Calculated properties

compound & symmetry & case & method & remark & result \\
\hline
cubic LiC & Fm-3m & - & GGA-PBEsol & - & DOS within ~0.2 eV of E$_{F}$ 0.556 states/eV per atom; ⟨v$_{F}$⟩ 5.564 10⁵ m/s; relative energy vs. the Immm polymorph 1948 meV atom⁻¹ \\
Hf8C5 & R-3m & - & PBEsol+SOC & - & DOS within ~0.4 eV of E$_{F}$ 0.408 states/eV per atom \\
rhombohedral NaLiNb$_{2}$O$_{6}$ & R3 & under an applied pressure of 8 GPa & PET-OMAD-S (machine-learned potential) & - & V/N 10.7 A^3/atom \\
WC-type niobium nitride & - & - & DFT-LDA & without LO-TO splitting & highest optical phonon frequency at Γ 560 cm^-1 \\